Computed values

[rev-vdW-DF2] Cu_5 on fully CH3-terminated Si(111) (one CH3 on each top Si atom), lowest-energy geometry found, no chemical reaction with the support (remark: the same calculation in r2SCAN+rVV10 missed its lab check; may include a change of the surface itself): energy per atom relative to the bulk metal = 1.79 eV, E_b = (E_slab + n E_atom − E_cluster/slab)/n = 1.81 eV, fragmentation energy into adsorbed clusters of 3 and 2 atoms = 1.96 eV
[optB88-vdW//rev-vdW-DF2] Ni(CH2CCH2) adsorbate on Ni-terminated δ-Ni2Si(100) (lattice axes b < a < c) (remark: the same calculation in rev-vdW-DF2 missed its lab check): energy of formation from Ni(s), CH4(g) and H2(g) = 3.02 eV
[hybrid DFT (HSE06)] wurtzite GaN in P63mc, Cu on Ga's site, charge -1, spin 1/2, about Cs symmetry, nucleus: Ga with 4 N at 1.92 to 1.97 Å, 3.14 Å from the atom with the most spin, mean of 2 alike: ⁶⁹Ga quadrupolar coupling constant C_Q = -9.58 MHz, asymmetry of the EFG tensor = 0.83, ∫(ρ↑ − ρ↓) dV over the atom's Voronoi cell = 0.001 electrons, s contribution to the site's PAW-sphere spin magnetisation = -0.001 electrons, p-orbital spin population in the atom's PAW sphere = -0.001 electrons, d-orbital spin population in the atom's PAW sphere = 0.002 electrons
[ωB97M-V//r2SCAN+rVV10] SnMe(NMe2)3 adsorbed on α-cristobalite SiO2(101) with 4.9 single silanols per nm², adsorbed as the whole molecule, 0.61 per square nanometre (remark: the same calculation in r2SCAN+rVV10 missed its lab check): adsorption energy E_ads (negative = exothermic) = -1.31 eV
[a collision-limit estimate on r2SCAN-D4//PBE0-D3(BJ)] gas-phase reaction Mg(C5Me5)2 → Mg(C5Me5) + C5Me5 (remark: not checked against measurements): upper limit of log10 k∞ (k∞ in s⁻¹) at 200 °C = -10.6, upper limit of log10 k∞ (k∞ in s⁻¹) at 300 °C = -4.9, upper limit of log10 k∞ (k∞ in s⁻¹) at 400 °C = -1.0
[LDA on rescaled PBEsol geometries] W in Im-3m, crystal surface cut parallel to the (5 4 -1) plane, non-reconstructed, misoriented from the (110) plane (remark: not checked against measurements): surface formation energy = 3.84 J/m^2
[DD-PBE0] interstitial H in amorphous In-Zn oxide (In:Zn = 1:3), 153-atom sample no. 1 (remark: a learned potential made the glass; not checked against measurements): thermodynamic transition level (+1/-1) below E_C (most favorable site per charge state, only hydride configurations at q = -1) = -0.82 eV, E_CBM − ε(+1/-1), each charge state in its own ground-state site = -0.26 eV
[r2SCAN-D4//ωB97X-D3(BJ)] gas-phase DEA reaction YH2(OH) + e⁻ → YH(OH)⁻ + H (remark: not checked against measurements): thermochemical reaction threshold ΔE(0 K) = 2.25 eV